Computed values

[GGA-PBEsol] NiGa2(331) surface (space group Fm-3m, no. 225), spin-unpolarized: surface energy = 1.39 J/m2
[r²SCAN] GeSi(21-2) surface (space group P21, no. 4) (remark: may be polar): surface energy = 1.40 J/m2
[r2SCAN+rVV10] Sn5Te4Se(310) surface (space group I4/m, no. 87): surface energy = 0.34 J/m2
[GGA-PBEsol] BeAl3 (space group Pm-3m), (210) surface: surface energy = 1.14 J/m2
[r2SCAN+rVV10] FeRuTe2Se2(110) surface (space group Pm, no. 6), spin-unpolarized: surface energy = 0.95 J/m2
[r²SCAN] BaSnIr2O6(0001) surface (space group P63/m, no. 176): surface energy = 0.83 J/m2
[r²SCAN] TiNb(011) surface (space group Cmmm, no. 65): surface energy = 2.08 J/m2
[r²SCAN] BeAl2O4(100) surface (space group Fd-3m, no. 227) (remark: may be polar): surface energy = 2.70 J/m2
[r²SCAN] PdPtSe2(012) surface (space group Pmmm, no. 47): surface energy = 0.71 J/m2
[r²SCAN] kyawthuite (BiSbO4) (space group C2/c), (100) surface, another cut (remark: may be polar): surface energy = 1.69 J/m2
[r²SCAN] Mo2SiAs(10-12) surface (space group P-6m2, no. 187): surface energy = 1.99 J/m2
[r2SCAN+rVV10] TlPrTe2(10-17) surface (space group R-3m, no. 166): surface energy = 0.42 J/m2
[r²SCAN] HgGaAlGeAs4 (space group P-421m), (211) surface: surface energy = 0.67 J/m2
[r²SCAN] BaAg4Al(20-21) surface (space group P-6m2, no. 187): surface energy = 0.76 J/m2
[r²SCAN] HfAuSn(100) surface (space group F-43m, no. 216): surface energy = 0.86 J/m2
[r²SCAN] Fe3Pt (space group Immm), (121) surface: surface energy = 2.31 J/m2
[r²SCAN] NaCa2AlSe4 (space group Pmn21), (010) surface: surface energy = 0.29 J/m2
[r²SCAN] RhSbAs(010) surface (space group P21/c, no. 14): surface energy = 1.13 J/m2
[r²SCAN] Ta2MoN3(11-20) surface (space group P-62m, no. 189): surface energy = 2.30 J/m2
[r²SCAN] Ca5Ge2N6(11-1) surface (space group C2/m, no. 12): surface energy = 0.84 J/m2
[r²SCAN] Li2Ti4O9 (space group P-3c1), (0001) surface: surface energy = 1.10 J/m2
[r²SCAN] NaGa2As2(01-18) surface (space group R-3m, no. 166): surface energy = 0.38 J/m2
[r²SCAN] CoZn (space group C2221), (201) surface: surface energy = 1.76 J/m2
[r²SCAN] Cu3Ge2Sb (space group P63/mmc), (10-13) surface: surface energy = 0.65 J/m2